Computed values

Within r2SCAN+rVV10, orthorhombic ScGe(001) grown on monoclinic Al2Ge2O7(100) is found to have a minimum interfacial distance of 2.00 Å and an interface dipole potential step ΔV of -1.36 eV.
Within r2SCAN+rVV10, cubic GaP(110) grown on trigonal SiO2(10-10) is found to have a minimum interfacial distance of 1.85 Å and an interface dipole potential step ΔV of -2.24 eV.
hexagonal WC(11-20) grown on trigonal CaCd2P2(10-11), lattice match 4 was studied in r2SCAN+rVV10, where its minimum interfacial distance equals 1.80 Å and its interface dipole potential step ΔV equals 1.09 eV.
Within r2SCAN+rVV10, hexagonal Yb3Si5(10-10) grown on trigonal Ge2As2Te5(0001) is found to have a minimum interfacial distance of 2.65 Å and an interface dipole potential step ΔV of -0.734 eV.
ζ-Fe2N-type W2C(010) grown on monoclinic MgV2O6(001) was studied in r2SCAN+rVV10, where its minimum interfacial distance equals 1.86 Å.
P42/nmc Nb4O5(100) on P3121 GaPO4(10-12) was studied in r2SCAN+rVV10, where its minimum interfacial distance equals 1.99 Å and its interface dipole potential step ΔV equals -1.82 eV.
full-Heusler Co2FeAl(111) grown on rhombohedral Al2O3(0001) was studied in r2SCAN+rVV10, where its minimum interfacial distance equals 2.04 Å and its interface dipole potential step ΔV equals 0.286 eV.
Within r2SCAN+rVV10, body-centered cubic W(111) grown on rhombohedral InSe(0001), lattice match 2 is found to have a minimum interfacial distance of 2.47 Å and an interface dipole potential step ΔV of -0.989 eV.
Within r2SCAN+rVV10, CsCl-type TbMg(110) grown on cubic ZnS(110) is found to have a minimum interfacial distance of 2.77 Å and an interface dipole potential step ΔV of -0.484 eV.
P6/mmm YGa2(10-11) on P-3m1 Cs2PtC2(10-10), fit 2 was studied in r2SCAN+rVV10, where its minimum interfacial distance equals 3.62 Å and its interface dipole potential step ΔV equals 2.48 eV.
orthorhombic PtGe2(110) grown on orthorhombic Ag2SO4(011) was studied in r2SCAN+rVV10, where its minimum interfacial distance equals 2.05 Å and its interface dipole potential step ΔV equals -0.456 eV.
C2/m Gd3BiO3(100) on Fd-3m Ge(100) was studied in r2SCAN+rVV10, where its minimum interfacial distance equals 2.78 Å and its interface dipole potential step ΔV equals -1.72 eV.
Within r2SCAN+rVV10, cubic Ca(111) grown on rhombohedral RbErS2(0001) is found to have a minimum interfacial distance of 4.71 Å and an interface dipole potential step ΔV of 1.33 eV.
Cmcm YGe(001) on I-42m Cu2ZnGeS4(110) was studied in r2SCAN+rVV10, where its minimum interfacial distance equals 2.43 Å and its interface dipole potential step ΔV equals -1.20 eV.
3C-Ag(100) grown on cubic KHgF3(100) was studied in r2SCAN+rVV10, where its minimum interfacial distance equals 2.21 Å and its interface dipole potential step ΔV equals -1.32 eV.
Within r2SCAN+rVV10, monoclinic MoO2(100) grown on tetragonal TaAs(001) is found to have a minimum interfacial distance of 1.99 Å and a junction contact potential of 0.0998 eV.